{"compound": "cubic BaSrAuBi", "space_group": "F-43m", "method": "r2SCAN", "directionally averaged hole effective mass (harmonic mean) [m0]": 0.210, "Voigt–Reuss–Hill shear modulus [GPa]": 17.18, "VRH-averaged elastic modulus E [GPa]": 44.37, "c11 [GPa]": 72.81, "c12 [GPa]": 16.67}
{"compound": "BaCaW2O8", "space_group": "I-4", "method": "AM05", "remark": "doubtful", "directionally averaged hole effective mass (harmonic mean) [m0]": 2.463}
{"compound": "tetragonal RbNa2CuS2", "space_group": "I4/mmm", "method": "r2SCAN", "remark": "doubtful", "directionally averaged hole effective mass (harmonic mean) [m0]": 1.649}
{"compound": "trigonal NaGaSe2", "space_group": "P-3m1", "method": "LDA (VWN)", "directionally averaged hole effective mass (harmonic mean) [m0]": 0.437}
{"compound": "monoclinic Al3PAsSb", "space_group": "Cm", "method": "r2SCAN", "remark": "doubtful", "directionally averaged hole effective mass (harmonic mean) [m0]": 0.408}
{"compound": "tetragonal BaSrLa4Zn2O10", "space_group": "I422", "method": "PBEsol", "directionally averaged hole effective mass (harmonic mean) [m0]": 1.000, "Voigt–Reuss–Hill shear modulus [GPa]": 54.72, "VRH-averaged elastic modulus E [GPa]": 141.7, "maximum phonon frequency at Γ (simulation cell) [cm^-1]": 628.1, "formation energy referenced to the I4/mcm phases of BaLa2ZnO5 and SrLa2ZnO5 [meV atom⁻¹]": 0.629, "VRH Poisson's ratio": 0.295}
{"compound": "orthorhombic HgCd3S2Se2", "space_group": "Pmm2", "method": "BLYP", "remark": "doubtful: the gap is so narrow that the bands may be inverted", "directionally averaged hole effective mass (harmonic mean) [m0]": 0.097}
{"compound": "CaSn2Te3", "space_group": "P-3m1", "method": "BLYP", "directionally averaged hole effective mass (harmonic mean) [m0]": 0.157}
{"compound": "orthorhombic MgCd3S2Te2", "space_group": "Amm2", "method": "PBEsol", "directionally averaged hole effective mass (harmonic mean) [m0]": 0.240, "Voigt–Reuss–Hill shear modulus [GPa]": 14.71, "VRH-averaged elastic modulus E [GPa]": 40.05, "maximum phonon frequency at Γ (simulation cell) [cm^-1]": 306.8, "VRH Poisson's ratio": 0.361, "polycrystalline longitudinal sound velocity [km s⁻¹]": 3.713}
{"compound": "B3PAsSb", "space_group": "P3m1", "method": "PBEsol+D3(BJ)", "directionally averaged hole effective mass (harmonic mean) [m0]": 0.265}
{"compound": "orthorhombic Cu2GeSSe2", "space_group": "Cmc2_1", "method": "mBJ", "remark": "doubtful", "directionally averaged hole effective mass (harmonic mean) [m0]": 0.988}
{"compound": "triclinic Ag2CdZn3AlGaS8", "space_group": "P1", "method": "mBEEF", "directionally averaged hole effective mass (harmonic mean) [m0]": 0.674}
{"compound": "trigonal ScYAlN3", "space_group": "P-3m1", "method": "r2SCAN", "directionally averaged hole effective mass (harmonic mean) [m0]": 0.452}
{"compound": "rhombohedral NaAgYInI6", "space_group": "R3", "method": "LDA", "directionally averaged hole effective mass (harmonic mean) [m0]": 1.404, "formation energy referenced to the R3 phases of Na2YInI6 and Ag2YInI6 [meV atom⁻¹]": 5.244}
{"compound": "orthorhombic BaMgS2", "space_group": "Cmcm", "method": "PBEsol", "directionally averaged hole effective mass (harmonic mean) [m0]": 0.670}
{"compound": "orthorhombic CaAlNO", "space_group": "Pmc2_1", "method": "PBEsol", "directionally averaged hole effective mass (harmonic mean) [m0]": 1.218}
{"compound": "rhombohedral KHCl2", "space_group": "R-3m", "method": "mBJ", "directionally averaged hole effective mass (harmonic mean) [m0]": 3.175}
{"compound": "cubic Sc4Au4SnGe3", "space_group": "P-43m", "method": "PBEsol", "remark": "doubtful: the gap is so narrow that the bands may be inverted", "directionally averaged hole effective mass (harmonic mean) [m0]": 0.263}
{"compound": "hexagonal RbY2TlS4", "space_group": "P-6m2", "method": "vdW-DF-C09", "directionally averaged hole effective mass (harmonic mean) [m0]": 0.908}
{"compound": "orthorhombic GaAl3Sb3As", "space_group": "Pmm2", "method": "r2SCAN+D4", "directionally averaged hole effective mass (harmonic mean) [m0]": 0.182, "maximum phonon frequency at Γ (simulation cell) [cm^-1]": 351.6, "formation energy referenced to the Pmm2 phases of GaAl3As4 and GaAl3Sb4 [meV atom⁻¹]": 30.13}
{"compound": "orthorhombic CdMg2STe2", "space_group": "C222", "method": "PBEsol", "directionally averaged hole effective mass (harmonic mean) [m0]": 0.487}
{"compound": "orthorhombic Ag2SiS3", "space_group": "Cmc2_1", "method": "HSE06", "directionally averaged hole effective mass (harmonic mean) [m0]": 0.835}
{"compound": "rhombohedral LaLu4AgS8", "space_group": "R3m", "method": "MVS", "directionally averaged hole effective mass (harmonic mean) [m0]": 1.113}
{"compound": "InAl3P2Sb2", "space_group": "C2", "method": "PBEsol", "directionally averaged hole effective mass (harmonic mean) [m0]": 0.235, "Voigt–Reuss–Hill shear modulus [GPa]": 33.31, "VRH-averaged elastic modulus E [GPa]": 85.28, "VRH Poisson's ratio": 0.280, "empirical Vickers hardness estimate [GPa]": 5.030}
{"compound": "trigonal CaMg2As2O8", "space_group": "P-3", "method": "HSE06", "remark": "doubtful", "directionally averaged hole effective mass (harmonic mean) [m0]": 7.261}
{"compound": "orthorhombic Mg2HgZnTe2S2", "space_group": "Fmm2", "method": "r2SCAN", "directionally averaged hole effective mass (harmonic mean) [m0]": 0.296, "maximum phonon frequency at Γ (simulation cell) [cm^-1]": 335.9, "formation energy referenced to the I-42m phases of Mg2HgZnS4 and Mg2HgZnTe4 [meV atom⁻¹]": 41.18}
{"compound": "monoclinic Pb2Mn2S3Te", "space_group": "Pm", "method": "r2SCAN", "remark": "not the ground state; doubtful", "directionally averaged hole effective mass (harmonic mean) [m0]": 0.396}
{"compound": "AuCuGa2TeSe3", "space_group": "Cm", "method": "HISS", "directionally averaged hole effective mass (harmonic mean) [m0]": 0.216, "formation energy referenced to the I-42m phases of AuCuGa2Te4 and AuCuGa2Se4 [meV atom⁻¹]": 12.64}
{"compound": "RbHgInBr6", "space_group": "P312", "method": "r2SCAN+D3(BJ)-ATM", "remark": "doubtful", "directionally averaged hole effective mass (harmonic mean) [m0]": 2.972}
{"compound": "triclinic CaAg2SiS3Se", "space_group": "P1", "method": "rev-vdW-DF2", "directionally averaged hole effective mass (harmonic mean) [m0]": 0.381}
{"compound": "rhombohedral BiAlF6", "space_group": "R-3", "method": "PBEsol", "remark": "doubtful", "directionally averaged hole effective mass (harmonic mean) [m0]": 6.002}
{"compound": "cubic Ba2ZrTiSe6", "space_group": "Fm-3m", "method": "HSE06", "remark": "doubtful: the gap is so narrow that the bands may be inverted", "directionally averaged hole effective mass (harmonic mean) [m0]": 0.444}